Simulation summary

Ga5IrY (P4/mmm, #123) by LDA -> formation energy -0.61 eV per atom
GaHfPt2 (P63/mmc, #194) by r²SCAN+SOC -> formation energy -1.06 eV per atom
CdMgSe3Zn (P1, #1) by LDA -> formation energy -0.79 eV per atom
Ti3Mo3RhCu (R3) by PET-MAD-S 1.6 (machine-learned potential) -> formation energy -0.16 eV per atom